Q: What does DFT-r2SCAN give for Ta$_{4}$Ca$_{5}$O$_{15}$ (P$\bar{3}$c1)?
A: The self-trapped electron level depth is 1.33 eV, the self-trapping energy of the electron polaron is 0.47 eV and the depth of the self-trapped electron level on Ta is 1.33 eV.

Task: estimate the DFT-r2SCAN result for tetragonal zircon BVO.
Answer: self-trapped electron level depth 1.04 eV and self-trapping energy of the electron polaron 0.47 eV

Task: estimate the DFT-r2SCAN result for SnZrSrBaO$_{6}$ (F$\bar{4}$3m).
Answer: self-trapped electron level depth 1.93 eV, self-trapping energy of the electron polaron 0.58 eV and small electron polaron binding energy on a metal or metalloid site 0.58 eV

Q: What does DFT-r2SCAN give for K$_{2}$ZrO$_{3}$ (potassium zirconate) (Pnma)?
A: The self-trapped electron level depth is 1.01 eV, the self-trapping energy of the electron polaron is 0.02 eV and the depth of the self-trapped electron level on Zr is 1.01 eV.